First-principles data

[PBE0-D3(BJ)//ωB97X-D3(BJ)] RuH₃⁻ formation by electron attachment to gas-phase RuH₄ with loss of a neutral hydrogen atom (remark: not checked against measurements; a ground state's spin is unsure): thermochemical threshold energy at 0 K = 1.85 eV
[HSE06 ΔSCF on r2SCAN+rVV10 geometries] OH-terminated amorphous SiO₂ (4.1 OH nm⁻²), O atom (in C3H9OSi; bonded to C and Si; accepting an H bond from O) of the adsorbed product of the step O-H* + SiMe3(OMe) → O-SiMe2(OMe)* + CH4, θ = 0.69 nm⁻² (remark: its lab check passed, but had no case like this; one small patch, and a learned potential made the glass; the surface is metastable, as it has a lower form; the product may have lower forms): core-level O 1s binding energy (from the vacuum level of the adsorbate-free surface, calibrated to one measured line) = 538.24 eV, core-level O 1s binding-energy shift (relative to the substrate's own line) = 0.07 eV